First-principles data

| Crystal | Theory | Remark | Migration energy of the Ag–vacancy pair on Rh sites along [1̄11] [eV] | Migration energy of the Ag–vacancy pair on Rh sites along [14̄5] [eV] |
|---|---|---|---|---|
| Ag diffusion along the Σ7 (321)[-111] symmetric tilt grain boundary in fcc Rh | DFT (r2SCAN) | this method missed its lab check | 1.27 | 1.56 |